OFR2 predicts that tetragonal BaAuIn$_{2}$Ge (I4mm, tetragonal) has a mean density of states in a window of roughly ±0.2 eV centred on E$_{F}$ of 0.314 states/eV per atom.

DFT-PBEsol predicts that the (001) facet of orthorhombic AgInBi (Immm, orthorhombic) (t$_{film}$ = 5.9 Å) has a mean density of states in a window of roughly ±0.2 eV centred on E$_{F}$ of 0.753 states/eV per atom.